First-principles data

Crystal	Symmetry	Case	Theory	ΔM_tot per vacancy [μ_B]
Mg4 S1 Te3	Pmm2	neutral Mg monovacancy (V_Mg)	r²SCAN+rVV10	0.00
C4 Nb4 Sc1	I4/m	neutral C monovacancy (V_C)	r²SCAN	0.00
MoSi2-type Zr₂Pd	I4/mmm	neutral Pd monovacancy (V_Pd)	r²SCAN	0.00
Ba5 Mn4 O21 Y8	I4/m	neutral Mn monovacancy (V_Mn)	r²SCAN+U	3
Mn2 O5 Y1	Pbam	neutral Y monovacancy (V_Y)	r²SCAN	1
Cd1 Te5 Zn4	I4̄	neutral Te monovacancy (V_Te)	r²SCAN+rVV10	0.00
C1 Cu1 V2	P6₃/mmc	neutral C monovacancy (v_C)	r²SCAN	0.00
HfPtSi	Pnma	neutral Hf vacancy	r²SCAN	0.00